DFT results

Q: What does r2SCAN give for tetragonal Ag1 Ga1 P4 Si2 in I-4, no. 82?
A: The bulk modulus B is 94 GPa.

Task: estimate the r2SCAN+rVV10 result for triclinic F2 N3 Ru1 in P-1, no. 2.
Answer: bulk modulus B 23 GPa

Task: estimate the r2SCAN result for cubic Ta1 W7 in Im-3m, no. 229.
Answer: bulk modulus B 308 GPa

Task: estimate the r2SCAN+rVV10 result for Ba2CaBi2 in Pnma.
Answer: bulk modulus B 19 GPa